Calculated properties

Q: What does vdW-DF-C09 give for a Mo_Hf center (6-fold site) in Hf3Ge2 (hafnium germanide) [P4/mbm, #127] (1 out of 18)?
A: The density of states N(E) averaged over approximately EF ± 0.4 eV is 0.589 states/eV per atom.